pristine W(110), reaction LaCp3 → C15H14La* + H* (by C-H scission; LaCp3 = tris(cyclopentadienyl)lanthanum) at a full inhibitor layer of (dimethylamino)trimethylsilane (bound by SiMe3(NMe2) → SiC5H14N* + ½ H2; 2.0 per nm²), less one molecule per cell,, 1.48 nm² supercell, gas pressure 10 Pa by transition-state theory on optB88-vdW//r2SCAN+rVV10 (remark: not checked against measurements; a higher saddle may lie on the way; an unconfirmed saddle; with estimated vibrations) → log10 of the net rate per site in s⁻¹, ignoring competing reactions (150 °C) 4.1, log10 of the net rate per site in s⁻¹, ignoring competing reactions (250 °C) 4.1, log10 of the net rate per site in s⁻¹, ignoring competing reactions (350 °C) 4.1
pristine Mo(110), reaction MoF6 → MoF6* (between the inhibitors) at a full inhibitor layer of butanal (bound by butanal → C4H7O* + ½ H2; 5.9 per nm²), less one molecule per cell,, simulation cell cross-section 1.54 nm² by r2SCAN+rVV10 (remark: not checked against measurements; other bonds change too) → reaction energy (from the separated reactants to the adsorbed products) -3.05 eV